Computed values

NaReN2F in P4/mmm | PBEsol | K_0: 181 GPa
K2Co3Ga13 in Pmma | PBEsol | shear modulus G: 36 GPa | Young's modulus (Y): 88 GPa